DFT (r2SCAN) gives RhN2 (space group Pnnm, no. 58) (-0.8% uniaxial strain along [010]) a calculated band gap of 0.00 eV.